Within DD-RSH-CAM, phosphorus on the oxygen site in ferroelectric TaLiO3 (remark: an unsure finite-size correction; this method missed its lab check) is found to have a transition level above valence band (+7/+5) of 3.92 eV and a transition level below conduction band (+7/+5) of 2.62 eV. Within transition-state theory on HSE06-D3(BJ)//r2SCAN+rVV10, the reaction Ge2H6(g) → Ge2H5* + H* (dissociative adsorption) at the two atoms of the upper terrace's last dimer (bare Si and bare Si) on clean Si(001)-2x1, rebonded SB-stepped (surface supercell of 4.73 nm²) (remark: r2SCAN+rVV10 missed its lab check on barriers; the steps were kept buckled, though a level form with spins is lower in some methods) is found to have a log10 of the rate constant of crossing the barrier in s⁻¹ (from the adsorbed state, 800 °C) of 9.7 and a log10 of the rate constant of crossing the barrier in s⁻¹ (from the adsorbed state, 1000 °C) of 10.1. Within r2SCAN meta-GGA, an iridium interstitial in α-Al2O3 (q = +1) (remark: such values missed their lab check) is found to have an initial-state O 1s binding-energy shift from the perfect crystal (one atom 2.0 Å from the defect's centre, the lower in value of 2 sorts there) of 1.10 eV, an initial-state O 1s binding-energy shift from the perfect crystal (one atom 2.0 Å from the defect's centre, the higher in value of 2 sorts there) of 1.19 eV, an initial-state O 1s binding-energy shift from the perfect crystal (one atom 2.1 Å from the defect's centre, the lower in value of 2 sorts there) of 1.38 eV, an initial-state O 1s binding-energy shift from the perfect crystal (one atom 2.1 Å from the defect's centre, the higher in value of 2 sorts there) of 1.50 eV, an initial-state O 1s binding-energy shift from the perfect crystal (one atom 2.3 Å from the defect's centre) of -0.14 eV and an initial-state O 1s binding-energy shift from the perfect crystal (one atom 2.5 Å from the defect's centre) of -0.08 eV. Within DFT (PBEsol), the band of the symmetric Mo-C stretch of CH3 bonded to three Mo (one mode per cell) at the reacting site after the step NMe2* → NMe* + CH3* (earlier: NMe2 is adsorbed alone) on clean Mo(110) surface (simulation cell of 1.1 nm²) (remark: not checked against measurements; the product may have lower forms) is found to have an infrared intensity (per cell, field normal to the surface) of 0.0 km/mol. Within HSE06 hybrid DFT, an O atom (bonded to 3 Hf at 2.01 to 2.07 Å; 2.4 Å from the defect's centre; 1.2 Å into the amorphous HfO2 from the SiO2/HfO2 interface nearest the channel's lower face) at interstitial H (charge -1; 0.3 Å into the amorphous HfO2 from the SiO2/HfO2 interface nearest the channel's lower face) in a stack of HfO2/SiO2 on Si(110) (remark: one small model of the interface) is found to have an intrinsic-atomic-orbital (IAO) charge of O (ground state) of -0.72 e. The band of the Si-O stretch of OH bonded to Hf and Si (mixed with the torsion of OH bonded to Si; 2 modes per cell) at the reacting site before the step Hf-O-H* + Hf(NMe2)4 → Hf-O-Hf(NMe2)3* + HNMe2 (earlier: HfCl4 binds at O-H and loses Cl as HCl, then H2O replaces the grafted group's Cl with OH, releasing HCl (three times)) on α-cristobalite SiO2(101) surface with 4.9 single silanol groups per nm² (simulation cell of 1.6 nm²) was studied in DFT (PBEsol) (remark: such values missed their lab check in r2SCAN+rVV10), where its harmonic wavenumber (intensity-weighted mean) equals 846 cm-1. Within HSE06 ΔSCF on r2SCAN geometries, tin on the hafnium site adjacent to a copper interstitial in monoclinic HfO2 (charge +1, atom: O with 1 Cu at 1.99 Å, 3 Hf at 2.20 to 2.40 Å and 1 Sn at 2.21 Å, 2.0 Å from the defect) (remark: such values missed their lab check) is found to have a core-level O 1s binding-energy shift (relative to the same site in the perfect crystal) of 0.59 eV and a core-level O 1s binding-energy shift (relative to the mean over O's sites in the perfect crystal) of 0.85 eV. Sn on In's site next to interstitial O in bixbyite In2O3 [Ia-3] (in its lowest form at each charge) was studied in DD-r2SCAN (remark: not checked against measurements), where its relaxation volume (charge -1, Fermi level at the valence band top) equals 5.4 Å³, its relaxation volume (charge -1, Fermi level at the conduction band bottom) equals -0.3 Å³, its slope of the formation energy with tensile biaxial strain in the (001) plane (charge -1, Fermi level at the valence band top, minimum over orientations) equals -68 meV/%, its slope of the formation energy with tensile biaxial strain in the (001) plane (charge -1, Fermi level at the valence band top, maximum over orientations) equals -56 meV/%, its slope of the formation energy with tensile strain under uniaxial stress along [110] (charge -1, Fermi level at the valence band top, minimum over orientations) equals -59 meV/% and its slope of the formation energy with tensile strain under uniaxial stress along [110] (charge -1, Fermi level at the valence band top, maximum over orientations) equals 20 meV/%. monoclinic (P21/c) ZrO2 with La on 6.25% of the cation sites, Sc on 6.25% of the cation sites and compensating vacancies on 3.12% of the O sites (stress-free, one quasi-random Zr28La2Sc2O62 cell) was studied in HSE06 on r2SCAN+rVV10 geometries (remark: not checked against measurements; a more distorted form of the stress-free polar phase is lower), where its energy relative to the polar Pca21 phase equals -41.8 meV per formula unit. Within one-shot HSE06 on r2SCAN+rVV10 orbitals and geometries, a Pca2_1 ZrO2 (001) slab in vacuum (6 cation layers) (P ∥ c, 1×2 supercell of area 53 Å², 2 OH⁻/H⁺ adsorbate pairs on the +/− polar faces, 2 In on Zr sites plus 1 V_O, dopants in the first cation layer at the + face) (remark: the same calculation in r2SCAN+rVV10 missed its lab check; includes a lasting rearrangement of the host; includes a rearrangement of a face with the dopants in the middle) is found to have a segregation energy from the film's middle (negative if favorable) of -0.117 eV per In. Within rev-vdW-DF2, an ordered monolayer of the phosphonic acid C10H6F17O3P (R-PO(OH)2 → RPO3H* + H*, R = 1H,1H,2H,2H-perfluorodecyl, H* on a surface anion) on bare TiO2(110) in the rutile structure (molecules packed at 2.09 per nm², 2 to a cell) (remark: not checked against measurements; sensitive to the slab's thickness) is found to have a reaction energy per molecule (from the uncoated surface and the gas, negative if favourable) of -3.28 eV and a reaction energy per area (from the uncoated surface and the gas, negative if favourable) of -6.9 eV/nm². Within r2SCAN-D4//ωB97X-D3(BJ), an intermediate in the gas-phase exchange of ligands between Rh(CH3)3F3 and Al(CH3)3 to give Rh(CH3)4F2 and Al(CH3)2F (doublet, whose only reacting bonds are the old Al-C and the new Al-F, off the path) (remark: not checked against measurements; a species has a lower, rearranged form) is found to have an enthalpy at 298 K relative to the separated reactants of -233.9 kJ/mol.